formula	symmetry	theory	intensity reflection coefficient at 450 nm [%]	intensity reflection coefficient at 550 nm [%]	intensity reflection coefficient at 633 nm [%]	intensity reflection coefficient at 650 nm [%]
Ti8Al2C3N3	P-3m1	r2SCAN meta-GGA	48	54	60	60